| compound | space group | case | functional | mean atomic volume [Å³/atom] |
|---|---|---|---|---|
| CoO2Pt | R-3m, no. 166 | at a pressure of 1.5 GPa | PET-MAD-S 1.6 (machine-learned potential) | 10.1 |